First-principles data

According to DFT (r2SCAN), a Zn atom (neighbours O at 1.88, 1.93 and 1.99 Å; H at 1.61 Å; nearest metal In at 2.94 Å; 1.61 Å from the defect) at interstitial H (charge 0; as H on metal; nearest metals Zn at 1.6 Å, Zn at 1.7 Å, Zn at 1.9 Å, Zn at 3.2 Å and Zn at 3.2 Å) in amorphous indium gallium zinc oxide with an atomic ratio of In:Ga:Zn = 2:1:3 (remark: a learned potential made the glass; the structure isn't a minimum in HSE06; the isotropic part lacks core polarization; this form is never the stable one in HSE06) has a ⁶⁷Zn Fermi contact coupling constant of 30.0 MHz, a smallest-magnitude principal value of the ⁶⁷Zn hyperfine tensor of 19.1 MHz, a ⁶⁷Zn hyperfine coupling Ayy (intermediate-magnitude principal value) of 22.2 MHz and a largest-magnitude principal value of the ⁶⁷Zn hyperfine tensor of 48.8 MHz.

According to DFT (r2SCAN), a Zn atom (neighbours O at 1.88, 1.99, 2.02 and 2.13 Å; nearest metal Zn at 2.79 Å; 4.58 Å from the defect) at an O vacancy (charge +1; the missing O was bonded to 2 In and 1 Zn; nearest metals In at 2.0 Å, Zn at 2.1 Å, In at 2.2 Å, Ga at 3.5 Å and In at 3.5 Å) in amorphous indium gallium zinc oxide with an atomic ratio of In:Ga:Zn = 4:2:3 (remark: not checked against measurements; a learned potential made the glass; it may ionize in a larger cell; the isotropic part lacks core polarization; this form is never the stable one in HSE06) has a ⁶⁷Zn Fermi contact coupling constant of 26.5 MHz, a smallest-magnitude principal value of the ⁶⁷Zn hyperfine tensor of 25.4 MHz, a ⁶⁷Zn hyperfine coupling Ayy (intermediate-magnitude principal value) of 25.6 MHz and a largest-magnitude principal value of the ⁶⁷Zn hyperfine tensor of 28.4 MHz.

At the LAK on r²SCAN geometries level, a Zn atom (neighbours O at 1.97, 1.98, 2.01 and 2.02 Å; nearest metal Zn at 2.89 Å; 5.1 Å from the defect) at an O vacancy holding one H (charge 0; as H on metal; the missing O was bonded to 2 Ga and 1 Zn; nearest metals Ga at 1.9 Å, Zn at 2.5 Å, Ga at 2.7 Å, Zn at 3.1 Å and Zn at 3.2 Å) in amorphous In-Ga-Zn oxide (In:Ga:Zn = 1:1:2) (remark: not checked against measurements; a learned potential made the glass; the isotropic part lacks core polarization; this form is never the stable one in HSE06) shows a ⁶⁷Zn Fermi contact coupling constant of 18.5 MHz, a smallest-magnitude principal value of the ⁶⁷Zn hyperfine tensor of 17.4 MHz, a ⁶⁷Zn hyperfine coupling Ayy (intermediate-magnitude principal value) of 17.7 MHz and a largest-magnitude principal value of the ⁶⁷Zn hyperfine tensor of 20.5 MHz.

At the HSE06 on r²SCAN geometries level, a Zn atom (neighbours O at 1.92, 1.93, 1.99 and 2.08 Å; nearest metal Zn at 2.84 Å; 4.91 Å from the defect) at an O vacancy holding one H (charge 0; as H on metal; the missing O was bonded to 1 Ga and 3 Zn; nearest metals Ga at 1.8 Å, Zn at 1.9 Å, Zn at 2.4 Å, Zn at 2.7 Å and Ga at 2.9 Å) in amorphous indium gallium zinc oxide with an atomic ratio of In:Ga:Zn = 1:3:6 (remark: not checked against measurements; a learned potential made the glass; it may ionize in a larger cell; the isotropic part lacks core polarization; this form is never the stable one in HSE06) shows a ⁶⁷Zn Fermi contact coupling constant of 22.6 MHz, a smallest-magnitude principal value of the ⁶⁷Zn hyperfine tensor of 21.5 MHz, a ⁶⁷Zn hyperfine coupling Ayy (intermediate-magnitude principal value) of 21.9 MHz and a largest-magnitude principal value of the ⁶⁷Zn hyperfine tensor of 24.2 MHz.

According to HSE06 on r²SCAN geometries, a Zn atom (neighbours O at 1.97, 2.00 and 2.07 Å; nearest metal Zn at 2.86 Å; 1.85 Å from the defect) at an O vacancy (charge +1; the missing O was bonded to 4 Zn; nearest metals Zn at 1.8 Å, Zn at 1.8 Å, Zn at 1.9 Å, Zn at 2.1 Å and Ga at 3.4 Å) in amorphous indium gallium zinc oxide with an atomic ratio of In:Ga:Zn = 5:1:6 (remark: not checked against measurements; a learned potential made the glass; it may ionize in a larger cell; the isotropic part lacks core polarization; this form is never the stable one in HSE06) has a ⁶⁷Zn Fermi contact coupling constant of 100 MHz, a smallest-magnitude principal value of the ⁶⁷Zn hyperfine tensor of 93.0 MHz, a ⁶⁷Zn hyperfine coupling Ayy (intermediate-magnitude principal value) of 97.0 MHz and a largest-magnitude principal value of the ⁶⁷Zn hyperfine tensor of 110 MHz.

At the LAK on r²SCAN geometries level, a Zn atom (neighbours O at 1.91, 2.00 and 2.08 Å; nearest metal Ga at 2.77 Å; 3.38 Å from the defect) at an O vacancy holding one H (charge 0; as H on metal; the missing O was bonded to 3 Ga; nearest metals Ga at 1.8 Å, Ga at 1.9 Å, Ga at 2.8 Å, Ga at 2.9 Å and Zn at 3.4 Å) in Ga-Zn-O in the amorphous phase (Ga:Zn at. ratio 5:1) (remark: not checked against measurements; a learned potential made the glass; the structure isn't a minimum in HSE06; the isotropic part lacks core polarization; this form is never the stable one in HSE06) shows a ⁶⁷Zn Fermi contact coupling constant of 268 MHz, a smallest-magnitude principal value of the ⁶⁷Zn hyperfine tensor of 258 MHz, a ⁶⁷Zn hyperfine coupling Ayy (intermediate-magnitude principal value) of 259 MHz and a largest-magnitude principal value of the ⁶⁷Zn hyperfine tensor of 288 MHz.

According to HSE06 on r²SCAN geometries, a Zn atom (neighbours O at 1.92, 1.94 and 2.21 Å; H at 1.65 Å; nearest metal Zn at 2.93 Å; 1.65 Å from the defect) at an O vacancy holding one H (charge 0; as H on metal; the missing O was bonded to 1 In, 1 Ga and 1 Zn; nearest metals Zn at 1.9 Å, In at 2.2 Å, Ga at 2.9 Å, Zn at 3.3 Å and Zn at 3.7 Å) in amorphous indium gallium zinc oxide with an atomic ratio of In:Ga:Zn = 1:3:2 (remark: not checked against measurements; a learned potential made the glass; the isotropic part lacks core polarization; this form is never the stable one in HSE06) has a ⁶⁷Zn Fermi contact coupling constant of 63.3 MHz, a smallest-magnitude principal value of the ⁶⁷Zn hyperfine tensor of 60.0 MHz, a ⁶⁷Zn hyperfine coupling Ayy (intermediate-magnitude principal value) of 61.0 MHz and a largest-magnitude principal value of the ⁶⁷Zn hyperfine tensor of 68.8 MHz.

According to LAK on r²SCAN geometries, a Zn atom (neighbours O at 1.94, 2.01 and 2.35 Å; nearest metal Zn at 2.74 Å; 2.86 Å from the defect) with the most spin in its sphere at an O vacancy holding one H (charge 0; as H on metal; the missing O was bonded to 1 Ga and 3 Zn; nearest metals Ga at 1.9 Å, Zn at 2.4 Å, Zn at 2.6 Å, Ga at 2.8 Å and Zn at 2.9 Å) in amorphous Ga-Zn oxide (Ga:Zn = 1:1) (remark: not checked against measurements; a learned potential made the glass; the isotropic part lacks core polarization; this form is never the stable one in HSE06) has a ⁶⁷Zn Fermi contact coupling constant of 337 MHz, a smallest-magnitude principal value of the ⁶⁷Zn hyperfine tensor of 327 MHz, a ⁶⁷Zn hyperfine coupling Ayy (intermediate-magnitude principal value) of 329 MHz and a largest-magnitude principal value of the ⁶⁷Zn hyperfine tensor of 356 MHz.

At the LAK on r²SCAN geometries level, a Zn atom (neighbours O at 1.91, 1.95, 2.01 and 2.12 Å; nearest metal Ga at 3.06 Å; 6.27 Å from the defect) at an O vacancy (charge +1; the missing O was bonded to 2 Ga and 1 Zn; nearest metals Ga at 1.1 Å, Zn at 2.1 Å, Ga at 2.8 Å, Ga at 3.0 Å and Ga at 3.2 Å) in amorphous InGaZnO4 (remark: not checked against measurements; a learned potential made the glass; the isotropic part lacks core polarization; this form is never the stable one in HSE06) shows a ⁶⁷Zn Fermi contact coupling constant of 7.9 MHz, a smallest-magnitude principal value of the ⁶⁷Zn hyperfine tensor of 7.3 MHz, a ⁶⁷Zn hyperfine coupling Ayy (intermediate-magnitude principal value) of 7.5 MHz and a largest-magnitude principal value of the ⁶⁷Zn hyperfine tensor of 8.8 MHz.

At the HSE06 on r²SCAN geometries level, a Zn atom (neighbours O at 1.94, 1.94, 1.99 and 2.27 Å; H at 1.70 Å; nearest metal In at 3.02 Å; 1.7 Å from the defect) at interstitial H (charge 0; as H on metal; nearest metals Zn at 1.7 Å, Zn at 2.8 Å, Ga at 2.9 Å, In at 3.2 Å and In at 3.3 Å) in amorphous indium gallium zinc oxide with an atomic ratio of In:Ga:Zn = 2:1:2 (remark: a learned potential made the glass; the structure isn't a minimum in HSE06; the isotropic part lacks core polarization; this form is never the stable one in HSE06) shows a ⁶⁷Zn Fermi contact coupling constant of 1.1 MHz, a smallest-magnitude principal value of the ⁶⁷Zn hyperfine tensor of -6.5 MHz, a ⁶⁷Zn hyperfine coupling Ayy (intermediate-magnitude principal value) of -15.2 MHz and a largest-magnitude principal value of the ⁶⁷Zn hyperfine tensor of 25.0 MHz.

According to HSE06 on r²SCAN geometries, a Zn atom (neighbours O at 1.94, 1.94 and 1.95 Å; H at 1.72 Å; nearest metal Zn at 3.00 Å; 1.72 Å from the defect) at interstitial H (charge 0; as H on metal; nearest metals Zn at 1.7 Å, Zn at 1.8 Å, Ga at 3.1 Å, Ga at 3.2 Å and Zn at 3.7 Å) in amorphous In-Ga-Zn oxide (In:Ga:Zn = 1:1:4) (remark: a learned potential made the glass; the structure isn't a minimum in HSE06; the isotropic part lacks core polarization; this form is never the stable one in HSE06) has a ⁶⁷Zn Fermi contact coupling constant of 9.4 MHz, a smallest-magnitude principal value of the ⁶⁷Zn hyperfine tensor of 1.9 MHz, a ⁶⁷Zn hyperfine coupling Ayy (intermediate-magnitude principal value) of -3.5 MHz and a largest-magnitude principal value of the ⁶⁷Zn hyperfine tensor of 29.6 MHz.

At the HSE06 on r²SCAN geometries level, a Zn atom (neighbours O at 1.89, 1.95, 1.97 and 2.01 Å; nearest metal Zn at 3.01 Å; 4.72 Å from the defect) at an O vacancy holding one H (charge 0; as H on metal; the missing O was bonded to 3 Ga; nearest metals Ga at 1.7 Å, Ga at 1.9 Å, Ga at 2.2 Å, Zn at 3.1 Å and Ga at 3.1 Å) in Ga-Zn-O in the amorphous phase (Ga:Zn at. ratio 2:1) (remark: not checked against measurements; a learned potential made the glass; the isotropic part lacks core polarization; this form is never the stable one in HSE06) shows a ⁶⁷Zn Fermi contact coupling constant of 11.3 MHz, a smallest-magnitude principal value of the ⁶⁷Zn hyperfine tensor of 10.4 MHz, a ⁶⁷Zn hyperfine coupling Ayy (intermediate-magnitude principal value) of 10.5 MHz and a largest-magnitude principal value of the ⁶⁷Zn hyperfine tensor of 13.1 MHz.

At the HSE06 on r²SCAN geometries level, a Zn atom (neighbours O at 1.96, 1.97, 1.98 and 1.99 Å; nearest metal Ga at 3.14 Å; 5.21 Å from the defect) at interstitial H (charge 0; as a hydroxyl; nearest metals Ga at 2.4 Å, Zn at 2.5 Å, Ga at 2.6 Å, Zn at 2.7 Å and Zn at 2.8 Å) in Ga-Zn-O in the amorphous phase (Ga:Zn at. ratio 1:2) (remark: not checked against measurements; a learned potential made the glass; the isotropic part lacks core polarization; this form is never the stable one in HSE06) shows a ⁶⁷Zn Fermi contact coupling constant of 15.5 MHz, a smallest-magnitude principal value of the ⁶⁷Zn hyperfine tensor of 14.3 MHz, a ⁶⁷Zn hyperfine coupling Ayy (intermediate-magnitude principal value) of 14.8 MHz and a largest-magnitude principal value of the ⁶⁷Zn hyperfine tensor of 17.3 MHz.

According to DFT (r2SCAN), a Zn atom (neighbours O at 1.92, 1.94, 1.96 and 2.12 Å; H at 1.73 Å; nearest metal In at 2.93 Å; 1.73 Å from the defect) at interstitial H (charge 0; as H on metal; nearest metals Zn at 1.7 Å, In at 2.5 Å, Ga at 2.6 Å, In at 2.7 Å and In at 2.7 Å) in amorphous indium gallium zinc oxide with an atomic ratio of In:Ga:Zn = 2:1:1 (remark: a learned potential made the glass; the isotropic part lacks core polarization; this form is never the stable one in HSE06) has a ⁶⁷Zn Fermi contact coupling constant of -71.7 MHz, a smallest-magnitude principal value of the ⁶⁷Zn hyperfine tensor of -57.6 MHz, a ⁶⁷Zn hyperfine coupling Ayy (intermediate-magnitude principal value) of -63.2 MHz and a largest-magnitude principal value of the ⁶⁷Zn hyperfine tensor of -94.4 MHz.

At the HSE06 on r²SCAN geometries level, a Zn atom (neighbours O at 1.85, 2.02 and 2.07 Å; H at 1.67 Å; nearest metal Ga at 2.75 Å; 1.67 Å from the defect) at interstitial H (charge 0; as H on metal; nearest metals Zn at 1.7 Å, Zn at 1.8 Å, Zn at 3.1 Å, Zn at 3.3 Å and Ga at 3.3 Å) in Ga-Zn-O in the amorphous phase (Ga:Zn at. ratio 1:5) (remark: a learned potential made the glass; the structure isn't a minimum in HSE06; the isotropic part lacks core polarization; this form is never the stable one in HSE06) shows a ⁶⁷Zn Fermi contact coupling constant of 3.4 MHz, a smallest-magnitude principal value of the ⁶⁷Zn hyperfine tensor of -1.4 MHz, a ⁶⁷Zn hyperfine coupling Ayy (intermediate-magnitude principal value) of -8.2 MHz and a largest-magnitude principal value of the ⁶⁷Zn hyperfine tensor of 19.9 MHz.

According to DFT (r2SCAN), a Zn atom (neighbours O at 1.93, 1.95 and 1.98 Å; nearest metal Zn at 2.85 Å; 1.58 Å from the defect) at an O vacancy (charge +1; the missing O was bonded to 1 In and 3 Zn; nearest metals Zn at 1.6 Å, In at 2.1 Å, Zn at 2.1 Å, Zn at 2.5 Å and Zn at 3.1 Å) in In-Zn-O in the amorphous phase (In:Zn at. ratio 1:3) (remark: not checked against measurements; a learned potential made the glass; it may ionize in a larger cell; the isotropic part lacks core polarization; this form is never the stable one in HSE06) has a ⁶⁷Zn Fermi contact coupling constant of 143 MHz, a smallest-magnitude principal value of the ⁶⁷Zn hyperfine tensor of 136 MHz, a ⁶⁷Zn hyperfine coupling Ayy (intermediate-magnitude principal value) of 137 MHz and a largest-magnitude principal value of the ⁶⁷Zn hyperfine tensor of 156 MHz.

According to DFT (r2SCAN), a Zn atom (neighbours O at 1.92, 1.98, 1.98 and 2.02 Å; nearest metal Zn at 3.06 Å; 4.19 Å from the defect) at interstitial H (charge 0; as H on metal; nearest metals Zn at 1.7 Å, In at 2.1 Å, In at 2.4 Å, In at 3.0 Å and In at 3.3 Å) in In-Zn-O in the amorphous phase (In:Zn at. ratio 1:1) (remark: a learned potential made the glass; the structure isn't a minimum in HSE06; the isotropic part lacks core polarization; this form is never the stable one in HSE06) has a ⁶⁷Zn Fermi contact coupling constant of -10.2 MHz, a smallest-magnitude principal value of the ⁶⁷Zn hyperfine tensor of -7.8 MHz, a ⁶⁷Zn hyperfine coupling Ayy (intermediate-magnitude principal value) of -9.7 MHz and a largest-magnitude principal value of the ⁶⁷Zn hyperfine tensor of -13.3 MHz.

According to HSE06 on r²SCAN geometries, a Zn atom (neighbours O at 2.00, 2.02, 2.03, 2.10 and 2.17 Å; H at 1.83 Å; nearest metal Ga at 2.75 Å; 1.83 Å from the defect) at interstitial H (charge 0; as H on metal; nearest metals Zn at 1.8 Å, In at 2.4 Å, Ga at 2.7 Å, In at 3.0 Å and Ga at 3.1 Å) in amorphous indium gallium zinc oxide with an atomic ratio of In:Ga:Zn = 10:1:1 (remark: a learned potential made the glass; the isotropic part lacks core polarization; this form is never the stable one in HSE06) has a ⁶⁷Zn Fermi contact coupling constant of -23.9 MHz, a smallest-magnitude principal value of the ⁶⁷Zn hyperfine tensor of -10.8 MHz, a ⁶⁷Zn hyperfine coupling Ayy (intermediate-magnitude principal value) of -28.7 MHz and a largest-magnitude principal value of the ⁶⁷Zn hyperfine tensor of -32.3 MHz.

According to LAK on r²SCAN geometries, a Zn atom (neighbours O at 1.93, 1.93 and 2.02 Å; nearest metal Zn at 2.74 Å; 1.94 Å from the defect) at an O vacancy (charge +1; the missing O was bonded to 4 Zn; nearest metals Zn at 1.9 Å, Zn at 1.9 Å, Zn at 2.0 Å, Zn at 2.1 Å and Zn at 3.5 Å) in In-Zn-O in the amorphous phase (In:Zn at. ratio 1:5) (remark: not checked against measurements; a learned potential made the glass; it may ionize in a larger cell; the isotropic part lacks core polarization; this form is never the stable one in HSE06) has a ⁶⁷Zn Fermi contact coupling constant of 147 MHz, a smallest-magnitude principal value of the ⁶⁷Zn hyperfine tensor of 137 MHz, a ⁶⁷Zn hyperfine coupling Ayy (intermediate-magnitude principal value) of 140 MHz and a largest-magnitude principal value of the ⁶⁷Zn hyperfine tensor of 164 MHz.

According to HSE06 on r²SCAN geometries, a Zn atom (neighbours O at 1.98, 2.02, 2.03 and 2.26 Å; H at 1.71 Å; nearest metal Zn at 3.05 Å; 1.71 Å from the defect) at an O vacancy holding two H (charge +1; as two H on metals; the missing O was bonded to 1 In and 3 Zn; nearest metals Zn at 1.7 Å, In at 1.9 Å, Zn at 2.2 Å, Zn at 2.7 Å and In at 3.2 Å) in amorphous In-Zn oxide (In:Zn = 1:2) (remark: a learned potential made the glass; the isotropic part lacks core polarization; this form is never the stable one in HSE06) has a ⁶⁷Zn Fermi contact coupling constant of -8.5 MHz, a smallest-magnitude principal value of the ⁶⁷Zn hyperfine tensor of 2.1 MHz, a ⁶⁷Zn hyperfine coupling Ayy (intermediate-magnitude principal value) of -11.9 MHz and a largest-magnitude principal value of the ⁶⁷Zn hyperfine tensor of -15.7 MHz.

According to HSE06 on r²SCAN geometries, a Zn atom (neighbours O at 1.97, 1.99, 2.00 and 2.25 Å; H at 1.75 Å; nearest metal Zn at 2.89 Å; 1.75 Å from the defect) at interstitial H (charge 0; as H on metal; nearest metals Zn at 1.7 Å, Zn at 1.9 Å, In at 2.7 Å, Ga at 3.1 Å and In at 3.3 Å) in amorphous In-Ga-Zn oxide (In:Ga:Zn = 3:1:2) (remark: a learned potential made the glass; the structure isn't a minimum in HSE06; the isotropic part lacks core polarization; this form is never the stable one in HSE06) has a ⁶⁷Zn Fermi contact coupling constant of -19.6 MHz, a smallest-magnitude principal value of the ⁶⁷Zn hyperfine tensor of -4.7 MHz, a ⁶⁷Zn hyperfine coupling Ayy (intermediate-magnitude principal value) of -22.6 MHz and a largest-magnitude principal value of the ⁶⁷Zn hyperfine tensor of -31.4 MHz.

At the LAK on r²SCAN geometries level, a Zn atom (neighbours O at 1.91, 1.96 and 1.96 Å; nearest metal Ga at 2.84 Å; 1.73 Å from the defect) at an O vacancy (charge +1; the missing O was bonded to 1 In, 1 Ga and 1 Zn; nearest metals Ga at 1.6 Å, Zn at 1.7 Å, In at 2.3 Å, Zn at 3.4 Å and In at 3.5 Å) in amorphous In-Ga-Zn oxide (In:Ga:Zn = 5:1:3) (remark: not checked against measurements; a learned potential made the glass; it may ionize in a larger cell; the isotropic part lacks core polarization; this form is never the stable one in HSE06) shows a ⁶⁷Zn Fermi contact coupling constant of 113 MHz, a smallest-magnitude principal value of the ⁶⁷Zn hyperfine tensor of 101 MHz, a ⁶⁷Zn hyperfine coupling Ayy (intermediate-magnitude principal value) of 106 MHz and a largest-magnitude principal value of the ⁶⁷Zn hyperfine tensor of 132 MHz.

At the LAK on r²SCAN geometries level, a Zn atom (neighbours O at 1.96, 1.96, 1.99 and 2.07 Å; nearest metal Ga at 3.00 Å; 4.67 Å from the defect) at an O vacancy (charge +1; the missing O was bonded to 1 In and 2 Ga; nearest metals Ga at 1.8 Å, Ga at 2.3 Å, In at 3.3 Å, In at 3.3 Å and Ga at 3.5 Å) in amorphous indium gallium zinc oxide with an atomic ratio of In:Ga:Zn = 1:2:1 (remark: not checked against measurements; a learned potential made the glass; the isotropic part lacks core polarization; this form is never the stable one in HSE06) shows a ⁶⁷Zn Fermi contact coupling constant of 21.7 MHz, a smallest-magnitude principal value of the ⁶⁷Zn hyperfine tensor of 20.7 MHz, a ⁶⁷Zn hyperfine coupling Ayy (intermediate-magnitude principal value) of 21.0 MHz and a largest-magnitude principal value of the ⁶⁷Zn hyperfine tensor of 23.2 MHz.